{"formula": "tetragonal BaPtIrGe2", "sg": "I-4m2", "case": "neutral vacancy on the iridium sublattice, 25-atom cell, chemical potentials of the pure elements", "xc": "MACE-MPA-0 (machine-learned potential)", "E_f [eV]": 0.75}
{"formula": "cubic Ba2ScSnO6", "sg": "Fm-3m", "case": "neutral tin self-interstitial, 30-atom cell, chemical potentials of the pure elements", "xc": "r²SCAN", "remark": "doubtful", "E_f [eV]": 0.92}
{"formula": "cubic ZrTa2", "sg": "Fd-3m", "case": "neutral zirconium on the tantalum site, 24-atom host supercell, Zr-rich regime", "xc": "r²SCAN", "E_f [eV]": 0.71}
{"formula": "tetragonal Sr2Pd4AuGa3", "sg": "P-4m2", "case": "neutral vacancy on the strontium sublattice, 30-atom cell, chemical potentials of the pure elements", "xc": "MACE-MPA-0 (machine-learned potential)", "E_f [eV]": 3.03}
{"formula": "hexagonal FeIrGa", "sg": "P-62m", "case": "neutral oxygen at an interstitial site, 27-atom cell, chemical potentials of the pure elements", "xc": "GGA-PBEsol", "E_f [eV]": 0.02}
{"formula": "tetragonal Sc4IrPd3", "sg": "P4/mmm", "case": "neutral vacancy on the scandium sublattice (next to 8 Pd and 6 Sc), 32-atom cell, chemical potentials of the pure elements", "xc": "r2SCAN+SOC", "remark": "doubtful: it includes the strain energy of another functional's geometry", "E_f [eV]": 2.43}
{"formula": "triclinic In7P2Sb5", "sg": "P1", "case": "neutral vacancy on the antimony sublattice (site 4 of 5), 28-atom cell, chemical potentials of the pure elements", "xc": "HSE", "remark": "doubtful: it includes the strain energy of another functional's geometry", "E_f [eV]": 2.62}
{"formula": "Sc6Sn2O", "sg": "P-3m1", "case": "neutral Sn-on-Sc antisite, 27-atom cell, from the pure elements", "xc": "PET-MAD-S 1.6 (machine-learned potential)", "E_f [eV]": 0.55}
{"formula": "CdHg2ZnTe4", "sg": "R3m", "case": "neutral Hg-on-Te antisite (next to 3 Cd and 1 Hg), 32-atom cell, from the pure elements", "xc": "r²SCAN", "E_f [eV]": 1.86}
{"formula": "tetragonal ScPd5In2", "sg": "I4/mmm", "case": "neutral nitrogen at an interstitial site, 32-atom cell, chemical potentials of the pure elements", "xc": "PET-MAD-S 1.6 (machine-learned potential)", "E_f [eV]": 0.64}
{"formula": "cubic PuRh3", "sg": "Pm-3m", "case": "neutral plutonium on the rhodium site, 32-atom host supercell, Pu-rich regime", "xc": "r²SCAN", "remark": "doubtful: it includes the strain energy of another functional's geometry", "E_f [eV]": -17.98}
{"formula": "triclinic La6BiAs3Te2", "sg": "P-1", "case": "neutral vacancy on the arsenic sublattice (site 1 of 2), 36-atom cell, chemical potentials of the pure elements", "xc": "MACE-MPA-0 (machine-learned potential)", "E_f [eV]": 3.95}